Computed values

r2SCAN meta-GGA gives FeIr3 (0001) [P63/mmc, hexagonal] a work function of 5.23 eV.